First-principles data

Formula; Symmetry; System; Functional; Work function [eV]
(100)-oriented β-PtO2 surface; Pnnm; 11.2 Å thick layer; PBEsol; 6.70
(110)-oriented Cu2RhMg3 surface; P4/mmm; 4.4 Å thick layer; r2SCAN+SOC; 3.51